{"formula": "a-In0.38Ga0.33Zn0.29O1.355", "xc": "r2SCAN+rVV10", "remark": "a learned potential made the glass", "specific heat capacity in the harmonic approximation at 500 K [J g⁻¹ K⁻¹]": 0.496, "specific heat capacity in the harmonic approximation at 600 K [J g⁻¹ K⁻¹]": 0.510}